one carbon atom on suspended monolayer 1H-WSe₂ with a single top-side selenium vacancy was studied in r2SCAN+rVV10 (remark: barely checked against measurements), where its E(host) + E(free atom) − E(host + atom) at the lowest-energy site equals 7.48 eV.

one Y atom on suspended single-layer 1T-HfSe₂ with a closest-spaced pair of V_Se, one per face was studied in rev-vdW-DF2 on r2SCAN+rVV10 geometries (remark: the same calculation in r2SCAN+rVV10 missed its lab check; the empty opening is metastable), where its depth of the deepest binding site below the free-atom energy (positive if bound) equals 4.40 eV and its energy relative to an adatom on the pristine sheet at its deepest site equals -0.05 eV.

The Al-S pair (Al on Ru's site and S on Ru's site) in Ru (space group P63/mmc) (96-site supercell, 3.02 Å apart, on lattice sites 2.65 Å apart, sharing 2 host neighbours) was studied in PBEsol on rescaled r2SCAN geometries (remark: the same calculation in r2SCAN missed its lab check on indium's pairs in Cu and Ag; the interaction reaches far, so further shells and periodic images may matter), where its binding energy (positive for attraction) equals 0.334 eV.

Within HSE06-D3(BJ) on r2SCAN+rVV10 geometries, one Cl atom on free-standing graphene with a divacancy whose 4 rim atoms are replaced by N and O in turn (remark: barely checked against measurements) is found to have an E(host) + E(free atom) − E(host + atom) at the lowest-energy site of 1.35 eV, a relative energy at the most stable site, ½ Cl₂ reference of -0.04 eV and a deepest-site energy referenced to an adatom on the defect-free sheet of -0.68 eV.

Within RPBE on rescaled r2SCAN geometries, the substitutional Al-Co pair (both on Cu sites) in Cu (space group Fm3̄m) (108-site supercell, 3.57 Å apart, on lattice sites 3.57 Å apart, sharing 4 host neighbours) (remark: the same calculation in r2SCAN missed its lab check on indium's pairs in Cu and Ag) is found to have a binding energy (positive for attraction) of 0.017 eV.

The F-O pair (both atoms off-center substitutionals on Ni sites) in AlNi (space group Pm3̄m) (CsCl type structure, 108-site supercell, 2.40 Å apart, on lattice sites 2.86 Å apart, sharing no host neighbours, F beside 2 Al, O beside 4 Al) was studied in RPBE on rescaled r2SCAN geometries (remark: not checked against measurements; may include binding to the vacancies beside the guests; the interaction reaches far, so further shells and periodic images may matter), where its binding energy (positive for attraction) equals 0.975 eV.

Within PBEsol on rescaled r2SCAN geometries, the C-N interstitial pair in AlRu (space group Pm3̄m) (CsCl type structure, 108-site supercell, 2.38 Å apart, sharing 1 host neighbour, C beside 2 Al and 4 Ru, N beside 2 Al and 2 Ru) (remark: not checked against measurements) is found to have a binding energy (positive for attraction) of -0.858 eV.

Within HSE06-D3(BJ) on r2SCAN+rVV10 geometries, one Br atom on free-standing monolayer 1H-WS₂ with two S vacancies, one in each face and as close as they can be (remark: barely checked against measurements) is found to have an E(host) + E(free atom) − E(host + atom) at the lowest-energy site of 3.11 eV, a relative energy at the most stable site, ½ Br₂ reference of -1.96 eV and a deepest-site energy referenced to an adatom on the defect-free sheet of -2.40 eV.

Within r2SCAN+rVV10, one F atom on free-standing graphene with an O-substituted divacancy (4 rim atoms replaced) (remark: barely checked against measurements) is found to have an E(host) + E(free atom) − E(host + atom) at the lowest-energy site of 3.08 eV, a relative energy at the most stable site, ½ F₂ reference of -2.24 eV and a deepest-site energy referenced to an adatom on the defect-free sheet of -1.57 eV.

Within PBEsol on rescaled r2SCAN geometries, the H-N interstitial pair in Ir (space group Fm3̄m) (108-site supercell, 2.08 Å apart, sharing 2 host neighbours, H beside 4 Ir, N beside 4 Ir) (remark: not checked against measurements) is found to have a binding energy (positive for attraction) of -0.378 eV.

Within rev-vdW-DF2 on r2SCAN+rVV10 geometries, single Cd atom on S-deficient freestanding monolayer 1T-HfS₂, one S atom removed from the top surface (remark: the same calculation in r2SCAN+rVV10 missed its lab check) is found to have a depth of the deepest binding site below the free-atom energy (positive if bound) of 0.96 eV, a relative energy of the permeation transition state (reference: isolated atom) of 2.63 eV, an energy relative to an adatom on the pristine sheet at its deepest site of -0.78 eV and a saddle-point energy for permeation through the sheet, relative to an adatom on the pristine sheet of 2.80 eV.

A pair of nitrogen interstitials in Rh (space group Fm3̄m) (108-site supercell) was studied in r2SCAN (remark: not checked against measurements), where its Eb of the most stable configuration found (Eb > 0 for attraction) equals -0.019 eV.

single Si atom on free-standing graphene, V6 pore, 6 rim C–F terminations (one F per rim atom) was studied in HSE06-D3(BJ) on r2SCAN+rVV10 geometries (remark: barely checked against measurements; a lower state that displaces an atom of the sheet isn't counted), where its E(host) + E(free atom) − E(host + atom) at the lowest-energy site equals 1.41 eV and its deepest-site energy referenced to an adatom on the defect-free sheet equals -0.87 eV.

The Ru_Al + H_i defect complex in Al (space group Fm3̄m) (108-site supercell) was studied in RPBE on rescaled r2SCAN geometries (remark: not checked against measurements), where its Eb of the most stable configuration found (Eb > 0 for attraction) equals 0.067 eV.

The defect pair formed by two off-centre C-on-Ni substitutionals in NiSi (space group Pnma) (MnP type structure, 96-site supercell) was studied in PBEsol on rescaled r2SCAN geometries (remark: not checked against measurements; may include binding to the vacancy beside C; the two sharing one site, which wasn't tried, may be lower; the interaction reaches far, so further shells and periodic images may matter), where its Eb of the most stable configuration found (Eb > 0 for attraction) equals 1.348 eV.

Within RPBE on r2SCAN+rVV10 geometries, single Mg atom on freestanding 1H-MoTe₂ monolayer with an Te divacancy formed by removing the top and bottom Te atoms of one column (remark: the same calculation in r2SCAN+rVV10 missed its lab check; at its deepest site the atom has taken the place of one Mo, which it pushed off) is found to have a depth of the deepest binding site below the free-atom energy (positive if bound) of 0.57 eV and an energy relative to an adatom on the pristine sheet at its deepest site of -0.56 eV.

single Sc atom on S-deficient freestanding monolayer 1T-PtS₂, one S atom removed from the top surface was studied in r2SCAN+rVV10 (remark: this method missed its lab check; at its deepest site the atom has taken the place of one Pt, which it pushed off; a lower state that displaces an atom of the sheet isn't counted), where its depth of the deepest binding site below the free-atom energy (positive if bound) equals 6.27 eV, its ΔE at the most stable site vs. bulk Sc equals -2.08 eV and its energy relative to an adatom on the pristine sheet at its deepest site equals -1.68 eV.